Simulation summary

Within r²SCAN, the (10-10) face of Cr3Fe3GeAs2 [P-62m] (10.2 Å film) is found to have a total magnetic moment per atom of 1.94 μB per atom.

Within r²SCAN, MnPt4Co5 [P4/m] is found to have a total magnetic moment per atom of 1.49 μB per atom.